Computed values

GGA-PBEsol run on Y2HfO5 in Cmcm, No. 63 (remark: without LO-TO splitting) finished: maximum zone-center phonon frequency (no LO-TO splitting) = 706 cm⁻¹
HSE run on TaMoW6 in Cmmm, No. 65 finished: calculated band gap = 0.0 eV